Laves phase Ni$_3$Ti$_2$Si by DFT (PBE) -> length of lattice vector a 4.816 Å, lattice constant c 7.530 Å